Computed values

Formula & Functional & Work of separation [J/m²] & Shortest distance across [Å] & Interface dipole [eV] \\
\hline
film of Fm-3m Ar (111) on C222_1 Y3TaO7 (110) & r2SCAN+rVV10 & 0.188 & 3.14 & -0.626 \\